Calculated properties

Within binary-encounter-Bethe (BEB) theory on Hartree-Fock orbitals with an ωB97M-V threshold, gaseous Ru(Me-amd)2 (name: bis(N,N'-dimethylacetamidinato)ruthenium) (remark: not checked against measurements; Hartree-Fock's electronic state may differ from DFT's) is found to have a total electron-impact ionization cross section at 8 eV of 0.440 Å², a total electron-impact ionization cross section at 10 eV of 1.40 Å², a total electron-impact ionization cross section at 12 eV of 2.79 Å², a total electron-impact ionization cross section at 15 eV of 5.65 Å², a total electron-impact ionization cross section at 20 eV of 12.5 Å² and a total electron-impact ionization cross section at 30 eV of 23.0 Å².

the asymmetric 25.3° tilt grain boundary about [0001], (1 -1 0 0)/(7 -4 -3 0) in hcp Ru was studied in r2SCAN (remark: not checked against measurements), where its grain boundary energy (γgb) equals 2.05 J/m^2.

An O atom (bonded to 2 In and 1 Ga; 3.47 Å from the defect) at interstitial H (charge +1; as a hydroxyl; nearest metals Ga at 2.3 Å, Ga at 2.5 Å, In at 2.7 Å, In at 3.1 Å and In at 3.3 Å) in a-In-Ga-O (cation ratio In:Ga = 2:1) was studied in LAK on r2SCAN geometries (remark: such values missed their lab check; a learned potential made the glass; includes a lasting rearrangement of the glass), where its ¹⁷O quadrupole coupling constant (C_Q) equals 4.97 MHz.

Pca2₁ ZrO2 with 3.12% La on cation sites and 1.56% Cl on anion sites (σ = 0, single SQS configuration, Zr31LaO63Cl) was studied in HSE06 (remark: not checked against measurements), where its lattice constant a equals 5.303 angstrom, its lattice constant b equals 5.096 angstrom and its unit-cell parameter c equals 5.114 angstrom.

The band of the Si-H stretch of SiH2 bonded to two Si (2 modes per cell) at the reacting site after the step Si2H6(g) → Si2H5* + H* (at the two atoms of one dimer (bare Si and bare Si)) on pristine Si(001)(2×1) (slab model with a cell area of 2.4 nm²) was studied in PBEsol (remark: the product may have lower forms), where its intensity-weighted band center in the harmonic approximation equals 2121 cm⁻¹.

Within PBEsol, wurtzite-structure GaN with 25% of its cation sites occupied by Sc ((0001) film, 0% biaxial strain, one Ga36Sc12N48 SQS, lowest-barrier unconstrained switching path found, 48 f.u.) (remark: not checked against measurements) is found to have a switching barrier Eb of 90.2 meV per formula unit.

the product complex of the gas-phase protolysis ScCp3 + HCl → ScCp2Cl + CpH (spin-zero state) was studied in ωB97X-D3(BJ), where its entropy change from the isolated reactants at 298 K and 1 bar equals -119.3 J/(mol K) and its Hirshfeld charge of the first reactant fragment equals 0.26 e.

Within rev-vdW-DF2, CHCHCCC* on Ni/Si-terminated NiSi(111) is found to have a net atoms-in-molecules (AIM) charge of the adsorbate of -3.43 e, an adsorbate-induced work function change, one adsorbate per 1.16 nm² of -0.37 eV and a highest adsorbate normal-mode frequency (harmonic approximation) of 3041 cm⁻¹.

The reaction Hf(NMe2)4 → Hf(NMe2)3* + NMe2* (Hf(NMe2)4 = tetrakis(dimethylamido)hafnium) at a full inhibitor layer of 2,2,6,6-tetramethyl-3,5-heptanedione (enol) (bound by Hthd → C11H19O2* + ½ H2; 1.3 per nm²) on bare tungsten(110) (1.48 nm² supercell, gas pressure 10 Pa) was studied in transition-state theory on r2SCAN+rVV10 (remark: not checked against measurements; with estimated vibrations), where its log10 A (s⁻¹), reaction from the adsorbed state, 250 °C equals 8.2 and its log10(k/s⁻¹) from the adsorbed state at 250 °C equals -7.6.

Within PBEsol, polar o-Hf0.5Zr0.5O2 with 3.12% of the cations replaced by Ca and 1.56% of the O sites left vacant as compensation (single-domain (111) epitaxial film at -1% in-plane biaxial strain, single Zr16Hf15CaO63 SQS, 1 ∥ long axis, 3 ∥ polarization defined relative to the fluorite phase) (remark: not checked against measurements) is found to have a C11 of 385 GPa, a C22 of 381 GPa, a C33 of 374 GPa, a C23 of 131 GPa, a C13 of 128 GPa and a C12 of 159 GPa.

Within PBEsol, rutile TiO2 with 3 Ga for Ti and 1 interstitial Ga in 12 formula units (lowest arrangement found, stress-free, space group P1) (remark: not checked against measurements; the rutile cell can't hold a distortion that may lower it) is found to have a lowest Γ-point optical phonon frequency (37-atom cell, no LO-TO splitting) of 71 cm⁻¹ and a highest optical phonon frequency at q = 0 (37-atom cell, no non-analytical correction) of 792 cm⁻¹.

the (10-14)[1-210] symmetric tilt grain boundary in AlB2-type TiB2 was studied in r2SCAN + Landauer transport (remark: this method missed its lab check on pure metals' clean boundaries), where its areal resistance equals 5.24 fΩ m², its R̄ equals 61.3 % and its Landauer–Büttiker conductance per unit area equals 0.1170 ×10¹⁵ S/m².